Calculated properties

1. GaVO4 (space group Cmcm, #63), silicon atom occupying a vanadium lattice site: r²SCAN with HSE06 band edges emission bandwidth at 300 K for electron capture by a center of charge 0 0.68 eV